[r2SCAN+rVV10] CsGaSiSe4 in I-4: cell volume per atom = 30.8 Å3/atom